{"formula": "zirconium indium nitride (Zr3InN)", "sg": "Cmcm", "case": "O_{N}, substituted fraction x = 1/6", "xc": "r2SCAN", "lattice constant a [Å]": 3.389, "lattice parameter b [Å]": 11.86, "c-axis length [Å]": 9.210, "⟨d⟩ from the doped site to its 6 NNs [Å]": 2.306, "relative change in volume per atom [%]": -0.209}
{"formula": "tantalum tungsten vanadium carbide (Ta5W2VC8)", "sg": "Cm", "xc": "r2SCAN", "lattice constant a [Å]": 10.32, "lattice parameter b [Å]": 3.110, "c-axis length [Å]": 10.87}